Simulation summary

We ran HSE on CuBaP (space group P6_3/mmc) and found that its magnetic moment is 0.00 μB per atom.

We ran r²SCAN on MoBa3O6 (space group P-1) and found that its cell volume per atom is 16.6 Å³ per atom.

When double perovskite NbAlCa2O6 is calculated with HSE, the magnetic moment is 0.00 μB per atom.

We ran GGA-PBEsol on SrLi2P4O12 (space group C2) and found that its formation energy is -2.43 eV atom⁻¹.